Formula & Space group & System & Theory & Result & experimental value \\
\hline
HfTi₄C₂N₃ & C2/m & (001) facet, 19.3 Å thick film & PET-OMAD-S (machine-learned potential) & surface formation energy 2.76 J m-2 & - \\
La₃PdAl₃Si₂ & P31m & Cu_Si center, 1 of 12 replaced & r2SCAN+SOC & DOS near EF (about ±0.4 eV) 0.471 states/eV per atom & - \\
W3B & Cmcm & neutral B vacancy, 24-atom cell, B-rich & PET-OMAD-S (machine-learned potential) & E_form 2.56 eV & - \\
gamma-Mg₂GeO₄ & - & Cd_Mg center, 1 of 16 replaced & hybrid DFT (HSE06) & calculated largest energy gap near the Fermi level 4.674 eV; calculated E_gap (HOMO-LUMO) 4.674 eV & Mg2GeO4 (spinel, Fd-3m): optical gap = 5.1 eV (film, spectroscopic ellipsometry) \\
normal spinel MgAl₂O₄ & - & - & hybrid DFT (HSE06) & Hill shear modulus 107.1 GPa; Young's modulus E in the Hill approximation 273.4 GPa; elastic constant C11 286.5 GPa; elastic constant C12 162.0 GPa; elastic constant C44 154.0 GPa; isotropic Poisson ratio (VRH) 0.276 & shear modulus = 110 GPa (spinel, 298 K), Young's modulus = 271 GPa (cubic, 293 K, polycrystal average from single-crystal data), C11 = 282 GPa (single crystal), C12 = 153.7 GPa (spinel, single crystal), C44 = 153 GPa (298 K), Poisson's ratio = 0.26 (spinel, polycrystal) \\
Rb2BaCd2S4 & C2/m & - & DFT (r2SCAN) & average electron effective mass 0.31 m_e & - \\
Cd₄Zr₃ScBi₄ & I-42m & - & vdW-DF-cx & DOS near EF (about ±0.4 eV) 0.570 states/eV per atom & - \\
CsSc₃Cu₂Te₆ & C2/m & Cu_Sc (q = 0) center (6-fold site), periodic cell with 36 atoms & DFT (r2SCAN) & mean outward displacement of first-shell atoms from the defect site -0.071 angstrom; maximum host-atom displacement 0.165 angstrom & - \\